| crystal | symmetry | system | functional | result |
|---|---|---|---|---|
| IrCu2Ni | I4/mmm | -0.8% biaxial strain in the (100) plane | DFT (PBEsol) | net magnetic moment μ 0.2 μB per atom |
| CsCaBiBr₆ | P3̄1c | - | HSE06 hybrid DFT | calculated bandgap 4.6 eV |